Calculations on the Ga_Si defect near the interface of SiO2 with the polar faces of Al0.25Ga0.75N (2.3 Å into a-SiO2 from interface 1, where SiO2 meets the metal-polar (0001) face of Al0.25Ga0.75N, site with 4 bonds to O) with TASK (remark: one site in one model; includes a wider rearrangement of the stack; involves a charge at which the stack's own anions bond to each other; not converged with the cell's size; the same calculation in HSE06 missed its lab check) yield an effective U for charge state 0 of -0.01 eV.
With TASK, we obtain for interstitial O near the a-Al2O3/a-In3GaZn2O8 interface (interface 1, 2.4 Å into a-In3GaZn2O8, bonds to 2 Ga + 1 O (q = +2) and to 2 Ga + 1 Zn (q = -2)) (remark: one site in one model; the defect moves or rebonds away from this site; not converged with the cell's size; the same calculation in HSE06 missed its lab check) an effective U for charge state +1 of 0.67 eV.
With HSE06 hybrid DFT, we obtain for N on O's site near the interface of amorphous Al2O3 on amorphous InGaZnO4 (1.8 Å into the amorphous InGaZnO4 from interface 2, at a site bonded to 2 In + 2 Zn) (remark: one site in one model; includes a wider rearrangement of the stack; not converged with the cell's size; an unsure charge correction; this method missed its lab check) an effective U for charge state +4 of 0.80 eV, an effective U for charge state +3 of 0.50 eV and an effective U for charge state +2 of -1.66 eV.
Calculations on O interstitial (O_i) near the interface, o-HfO2(100) on a-SiO2 (interface 1, 0.5 Å into a-SiO2, bonds to 1 Hf + 1 O (q = +1) and to 1 Hf + 1 Si (q = -2)) with HISS (remark: one site in one model; the same calculation in HSE06 missed its lab check) yield an effective U for charge state 0 of 0.37 eV and an effective U for charge state -1 of -0.88 eV.
With r2SCAN meta-GGA, we obtain for interstitial hydrogen near the interface of amorphous SiO2 on (-201) β-Ga2O3 (amorphous SiO2 layer, 5.9 Å away from interface 2, bonded to 1 oxygen when the charge is +1 and to 1 silicon when it is -1) (remark: one site in one model; includes a wider rearrangement of the stack; not converged with the cell's size; its depth differs with its charge; the same calculation in HSE06 missed its lab check) an effective U for charge state 0 of -3.31 eV.
With TASK, we obtain for vacant In site near the boundary between Al2O3 and In0.5Ga0.5As(110) (2.6 Å deep in In0.5Ga0.5As at the lower interface 2, In0.5Ga0.5As(110)/Al2O3, 4 As neighbours) (remark: one site in one model; includes a wider rearrangement of the stack; the carrier is trapped on other atoms nearby; the defect moves or rebonds away from this site; not converged with the cell's size; an unsure charge correction; the same calculation in HSE06 missed its lab check) an effective U for charge state -1 of 2.85 eV.
Calculations on interstitial H near the interface of Al2SiO5 on GaN(0001) (2.8 Å into the amorphous Al2SiO5 from interface 2, the N face, (000-1), of GaN against Al2SiO5, bonded to 1 O at charge +1, bonded to 1 Al at charge -1) with TASK (remark: one site in one model; its depth differs with its charge; the same calculation in HSE06 missed its lab check) yield an effective U for charge state 0 of -4.08 eV.
With HSE06 hybrid DFT, we obtain for C interstitial near the interface of SiO2 on the (0001) and (000-1) faces of 4H-SiC, model 3 (5.4 Å from interface 2 into the 4H-SiC, C-face (000-1) 4H-SiC in contact with SiO2, 1×C + 2×Si bonds for Q = +2, 4×Si bonds for Q = -2) (remark: one site in one model; this method missed its lab check) an effective U for charge state +1 of 0.75 eV and an effective U for charge state 0 of 1.14 eV.
Calculations on interstitial O near the interface of Al2O3 on Ga-terminated GaAs(001) (0.5 Å into the GaAs from interface 2, the lower cation-terminated (001) face of GaAs against Al2O3, bonded to 1 As + 1 Ga at charge 0, bonded to 1 Al + 2 Ga at charge -2) with HSE06 hybrid DFT (remark: one site in one model; its depth differs with its charge; this method missed its lab check) yield an effective U for charge state -1 of -1.47 eV.
With HISS, we obtain for near-interface Ga vacancy in a pseudomorphic Al0.25Ga0.75N/GaN(0001) heterostructure (in GaN, 1.6 Å from interface 2 (GaN (000-1), N face, against Al0.25Ga0.75N), 4 N neighbours) (remark: one site in one model; the same calculation in HSE06 missed its lab check) an effective U for charge state -1 of 0.70 eV and an effective U for charge state -2 of 0.43 eV.
With TASK, we obtain for interstitial H near the interface of HfO2/SiO2 on Si0.5Ge0.5(001) strained to Si (1.3 Å into the amorphous SiO2 from interface 1, the upper (001) face of Si0.5Ge0.5 against SiO2, bonded to 1 Si at charge +1, bonded to 1 Si at charge -1) (remark: one site in one model; its rebonding leaves an atom further out short of a bond; not converged with the cell's size; the same calculation in HSE06 missed its lab check) an effective U for charge state 0 of -0.38 eV.
With HISS, we obtain for near-interface Ga vacancy in a pseudomorphic In0.5Ga0.5As/InP(001) heterostructure (2.3 Å deep in In0.5Ga0.5As, measured from interface 1, 4-fold coordinated by As) (remark: one site in one model; the defect moves or rebonds away from this site; not converged with the cell's size; the same calculation in HSE06 missed its lab check) an effective U for charge state +2 of -0.71 eV, an effective U for charge state +1 of 1.17 eV, an effective U for charge state 0 of 0.13 eV, an effective U for charge state -1 of -0.81 eV and an effective U for charge state -2 of 0.54 eV.
Calculations on a near-interfacial germanium vacancy in a SiO2/Si0.5Ge0.5 heterostructure ((001) orientation, Si0.5Ge0.5 strained to match Si) (at a depth of 3.3 Å in the Si0.5Ge0.5 from interface 2, with 2 Ge + 2 Si as nearest neighbors) with TASK (remark: one site in one model; a nearby site is lower; a lower state of another sort isn't counted; includes a wider rearrangement of the stack; its rebonding leaves an atom further out short of a bond; not converged with the cell's size; the same calculation in HSE06 missed its lab check) yield an effective U for charge state -1 of 1.40 eV.
With HSE06 hybrid DFT, we obtain for interstitial O near the interface of SiO2 on the polar faces of GaN (0.1 Å into the GaN from interface 1, the Ga face, (0001), of GaN against SiO2, bonded to 2 Si at charge 0, bonded to 2 Ga at charge -2) (remark: one site in one model; the defect moves or rebonds away from this site; this method missed its lab check) an effective U for charge state -1 of 0.11 eV.
With r2SCAN meta-GGA, we obtain for interstitial O near the interface of amorphous HfO2 on amorphous Al2O3 (1.8 Å into the amorphous HfO2 from interface 1, bonded to 2 Al + 1 O at charge +2, bonded to 4 Al at charge -2) (remark: one site in one model; the defect moves or rebonds away from this site; not converged with the cell's size; its depth differs with its charge; the same calculation in HSE06 missed its lab check) an effective U for charge state 0 of 1.37 eV and an effective U for charge state -1 of -0.54 eV.
With HISS, we obtain for a gallium vacancy near the interface of HfO2 with the (110) surface of GaAs (3.3 Å deep in GaAs at the lower interface 2, GaAs(110)/HfO2, 4 As neighbours) (remark: one site in one model; the defect moves or rebonds away from this site; includes a wider rearrangement of the stack; not converged with the cell's size; the same calculation in HSE06 missed its lab check) an effective U for charge state +2 of -0.68 eV and an effective U for charge state +1 of 1.04 eV.